O vacancy with added H near the interface of monoclinic HfO2(001) on amorphous SiO2, at a depth of 0.2 Å in monoclinic HfO2 from interface 1 | HSE06 (remark: one site in one model; the passivant doesn't stay bonded at the defect; the defect moves or rebonds away from this site; includes a wider rearrangement of the stack; its depth differs with its charge; this method missed its lab check) | transition level above valence band of monoclinic HfO2 (+3/+1) 3.55 eV